First-principles data

When the gas-phase dissociative ionization e⁻ + SiI(OMe)2 → SiI(OMe) + OCH3⁺ (rearranged) + 2 e⁻ is calculated with B2GP-PLYP-D3(BJ)//ωB97X-D3(BJ) (remark: not checked against measurements), the minimum energy thermochemically required for the reaction at 0 K is 10.15 eV. When the gas-phase dissociative ionization e⁻ + Mo(NtBu)(NMe2)2 → Mo(NMe2)2⁺ + NtBu + 2 e⁻ is calculated with ωB97M-V//ωB97X-D3(BJ) (remark: not checked against measurements; a ground state's spin is unsure), the minimum energy thermochemically required for the reaction at 0 K is 10.45 eV. We ran PBE0-D3(BJ)//ωB97X-D3(BJ) on the gas-phase dissociative electron attachment e⁻ + GeEt4 → GeEt3 + C2H5⁻ (remark: not checked against measurements) and found that its minimum energy thermochemically required for the reaction at 0 K is 3.53 eV. When the gas-phase dissociative electron attachment e⁻ + InH3(NMe3) → InH2(NMe3)⁻ + H is calculated with ωB97M-V//ωB97X-D3(BJ) (remark: not checked against measurements), the minimum energy thermochemically required for the reaction at 0 K is 2.33 eV. We ran PBE0-D3(BJ)//ωB97X-D3(BJ) on the gas-phase dissociative ionization e⁻ + V(vinyl)Cl3 → VCl3 + C2H3⁺ + 2 e⁻ (remark: not checked against measurements) and found that its minimum energy thermochemically required for the reaction at 0 K is 10.77 eV. We ran CCSD(T)//ωB97X-D3(BJ) on the gas-phase ion-pair formation e⁻ + GeF2I2 → GeFI2⁺ + F⁻ + e⁻ (remark: not checked against measurements) and found that its minimum energy thermochemically required for the reaction at 0 K is 9.71 eV. When the gas-phase ion-pair formation e⁻ + CuBr2 → CuBr⁺ + Br⁻ + e⁻ is calculated with ωB97M-V//ωB97X-D3(BJ) (remark: not checked against measurements; the double hybrid and the other functionals disagree), the minimum energy thermochemically required for the reaction at 0 K is 8.22 eV. When the gas-phase dissociative electron attachment e⁻ + GaEtCl2 → GaCl2⁻ + C2H5 is calculated with B2GP-PLYP-D3(BJ)//ωB97X-D3(BJ) (remark: not checked against measurements), the minimum energy thermochemically required for the reaction at 0 K is -0.02 eV. When electron-impact ion-pair formation from gas-phase GaF(NH₂) giving Ga(NH₂)⁺ and F⁻ is calculated with r2SCAN-D4//ωB97X-D3(BJ) (remark: not checked against measurements), the minimum energy thermochemically required for the reaction at 0 K is 8.92 eV. We ran r2SCAN-D4//ωB97X-D3(BJ) on electron-impact ion-pair formation from gas-phase WO₂H₂ giving WO₂H⁺ and H⁻ (remark: not checked against measurements) and found that its minimum energy thermochemically required for the reaction at 0 K is 11.74 eV. When the gas-phase dissociative electron attachment e⁻ + Au(CNMe) → Au + CNMe⁻ (as loosely held pieces) (CNMe: methyl isocyanide) is calculated with B2GP-PLYP-D3(BJ)//ωB97X-D3(BJ) (remark: not checked against measurements), the minimum energy thermochemically required for the reaction at 0 K is 1.19 eV. When the gas-phase DEA pathway of SiH₂(NCO) with SiH₂⁻ as the ionic fragment and NCO as the neutral fragment is calculated with PBE0-D3(BJ)//ωB97X-D3(BJ) (remark: not checked against measurements), the minimum energy thermochemically required for the reaction at 0 K is 2.94 eV. When the gas-phase dissociative electron attachment e⁻ + CF3CF=CHF → CF3CFCH⁻ + F (parent molecule: (Z)-1,2,3,3,3-pentafluoropropene) is calculated with r2SCAN-D4//ωB97X-D3(BJ) (remark: not checked against measurements), the minimum energy thermochemically required for the reaction at 0 K is 2.99 eV. When the dissociative (e,2e) reaction of gas-phase ZnH yielding Zn⁺ and atomic H is calculated with B2GP-PLYP-D3(BJ)//ωB97X-D3(BJ) (remark: not checked against measurements), the minimum energy thermochemically required for the reaction at 0 K is 10.10 eV. When the process AsOF₃(g) + e⁻ → AsOF₂(g) + F⁺(g) + 2e⁻ is calculated with CCSD(T)//ωB97X-D3(BJ) (remark: not checked against measurements), the minimum energy thermochemically required for the reaction at 0 K is 21.93 eV. When the gas-phase dissociative ionization e⁻ + Si(NEtMe)(OMe)3 → Si(OMe)3 + NEtMe⁺ (rearranged) + 2 e⁻ is calculated with PBE0-D3(BJ)//ωB97X-D3(BJ) (remark: not checked against measurements), the minimum energy thermochemically required for the reaction at 0 K is 9.41 eV. We ran r2SCAN-D4//ωB97X-D3(BJ) on electron-impact ion-pair formation from gas-phase GeF(NH₂) giving Ge(NH₂)⁺ and F⁻ (remark: not checked against measurements) and found that its minimum energy thermochemically required for the reaction at 0 K is 9.18 eV. We ran CCSD(T)//ωB97X-D3(BJ) on the gas-phase dissociative electron attachment e⁻ + SeOF3 → SeOF2 + F⁻ (remark: not checked against measurements) and found that its minimum energy thermochemically required for the reaction at 0 K is -2.59 eV. When the dissociative attachment process e + GeClBr₂ → Br⁻ + GeClBr in the gas phase is calculated with ωB97M-V//ωB97X-D3(BJ) (remark: not checked against measurements), the minimum energy thermochemically required for the reaction at 0 K is -1.91 eV. We ran CCSD(T)//ωB97X-D3(BJ) on the gas-phase dissociative ionization e⁻ + C2HF3 → CHF=CF + F⁺ + 2 e⁻ (parent molecule: trifluoroethylene) and found that its minimum energy thermochemically required for the reaction at 0 K is 22.78 eV. We ran r2SCAN-D4//ωB97X-D3(BJ) on the gas-phase dissociative ionization e⁻ + ZnEt(SH) → ZnEt⁺ + SH + 2 e⁻ (remark: not checked against measurements) and found that its minimum energy thermochemically required for the reaction at 0 K is 10.68 eV. We ran ωB97M-V//ωB97X-D3(BJ) on the gas-phase dissociative ionization e⁻ + CHF2OCH3 → CHF2OCH2 + H⁺ + 2 e⁻ (parent molecule: difluoromethyl methyl ether) and found that its minimum energy thermochemically required for the reaction at 0 K is 17.68 eV. We ran ωB97M-V//ωB97X-D3(BJ) on the gas-phase dissociative ionization e⁻ + ZrCl(OMe) → ZrCl⁺ + OCH3 + 2 e⁻ (remark: not checked against measurements; a ground state's spin is unsure) and found that its minimum energy thermochemically required for the reaction at 0 K is 11.70 eV. When gas-phase negative ion formation via e⁻ + TaF(NH₂) → Ta(NH₂)⁻ + F is calculated with CCSD(T)//ωB97X-D3(BJ) (remark: not checked against measurements; a ground state's spin is unsure), the minimum energy thermochemically required for the reaction at 0 K is 6.23 eV.